Computed values

1. InGaZnO4 (amorphous), O atom (bonded to 1 In, 1 Ga and 1 Zn; 3.19 Å from the defect) at an O vacancy holding one H (charge -1; as H on metal; the missing O was bonded to 1 In, 1 Ga and 2 Zn; nearest metals Ga at 2.0 Å, In at 2.1 Å, Zn at 2.3 Å, Zn at 2.4 Å and In at 3.6 Å): r²SCAN (remark: such values missed their lab check; a learned potential made the glass; it may ionize in a larger cell; metals trap two of the electrons, and in HSE06 such forms are almost never as stable as charge +1) quadrupole coupling C_Q of ¹⁷O 3.81 MHz, field-gradient asymmetry η 0.82